BaPd2Al (R-3m), Ga substituting for Al, 1 in 8
functional: r2SCAN
density of states N(E) averaged over approximately EF ± 0.4 eV: 0.434 states/eV per atom

titanium trialuminide (TiAl3) (I4/mmm, #139)
functional: vdW-DF-C09
density of states N(E) averaged over approximately EF ± 0.4 eV: 0.383 states/eV per atom

TaNb2WSe8 (Pmm2, #25), W_Ta⁰ defect, 48-atom cell
functional: vdW-DF3-opt2
density of states N(E) averaged over approximately EF ± 0.4 eV: 0.539 states/eV per atom

Mg2La3Al7 (R-3m, #166)
functional: TASK
density of states N(E) averaged over approximately EF ± 0.4 eV: 0.356 states/eV per atom

ScTi2Al4 (I4/mmm)
functional: HSE06
density of states N(E) averaged over approximately EF ± 0.4 eV: 0.628 states/eV per atom

CoAl2F9 (P-3m1, #164), V_Al⁰ defect, 36-atom cell
functional: HSE06
density of states N(E) averaged over approximately EF ± 0.4 eV: 0.097 states/eV per atom
spin polarization ratio near the Fermi energy: -99.97 %
net spin magnetisation per cell: 15 μ_B
highest spin magnetic moment among all atomic sites: 3.459 μ_B

Sr2MnCu3As4 (P-4m2, #115)
functional: r2SCAN
remark: not the ground state
density of states N(E) averaged over approximately EF ± 0.4 eV: 0.208 states/eV per atom
spin polarization ratio near the Fermi energy: 17.00 %
highest spin magnetic moment among all atomic sites: 4.248 μ_B

CaYNi2As2 (P-3m1)
functional: AM05
density of states N(E) averaged over approximately EF ± 0.4 eV: 0.592 states/eV per atom

Pd2In3 (P-3m1), Ti substituting for In (11-fold site), 11.1% Ti
functional: PBEsol
density of states N(E) averaged over approximately EF ± 0.4 eV: 0.412 states/eV per atom

CoPdNi4 (C2/m, #12)
functional: HSEsol
density of states N(E) averaged over approximately EF ± 0.4 eV: 0.235 states/eV per atom
spin polarization ratio near the Fermi energy: -14.14 %
highest spin magnetic moment among all atomic sites: 2.106 μ_B

HgFeC4N4S4 (I-4), Se substituting for S, 1 in 8
functional: r2SCAN
density of states N(E) averaged over approximately EF ± 0.4 eV: 0.104 states/eV per atom
spin polarization ratio near the Fermi energy: -99.97 %
net spin magnetisation per cell: 8 μ_B
highest spin magnetic moment among all atomic sites: 3.482 μ_B

Zr5P2Se4 (C2/m, #12), Sc_Zr defect (site 1 of 3), 1 in 15
functional: r²SCAN+D3(BJ)
density of states N(E) averaged over approximately EF ± 0.4 eV: 0.384 states/eV per atom

Ta2W6NbMo (Amm2)
functional: HSE06
density of states N(E) averaged over approximately EF ± 0.4 eV: 0.393 states/eV per atom
TaW3Mo–TaW3Nb mixing energy (Fmm2 endmembers as reference): -19.71 meV/atom

TaV2Ga (P4/mmm, #123), Sn_Ga defect, 25% Sn
functional: HSE06
density of states N(E) averaged over approximately EF ± 0.4 eV: 0.618 states/eV per atom

WNi4 (C2/m, #12)
functional: HISS
density of states N(E) averaged over approximately EF ± 0.4 eV: 0.455 states/eV per atom

Fe14AlSi (P4/mmm, #123), V_Fe⁰ defect (site 1 of 5), 32-atom cell
functional: r2SCAN
density of states N(E) averaged over approximately EF ± 0.4 eV: 0.577 states/eV per atom
spin polarization ratio near the Fermi energy: -36.96 %
net spin magnetisation per cell: 68.86 μ_B
highest spin magnetic moment among all atomic sites: 2.808 μ_B